First-principles data

HSE06 ΔSCF on r2SCAN+rVV10 geometries gives a surface Zn atom (bonded to 3 O, and to Cl of the adsorbate; 1.7 Å below the adsorbate-free surface's top heavy atom) beside intact adsorbed ZrCl4 on bare a-InGaZnO4 (coverage 0.86 × 10¹⁴ cm⁻²) (remark: its lab check passed, but had no case like this; one small patch, and a learned potential made the glass; its calibration, in a metal, may not carry over) a core-level Zn 2p3/2 binding energy (from the vacuum level of the adsorbate-free surface, calibrated to one measured line) of 1027.88 eV.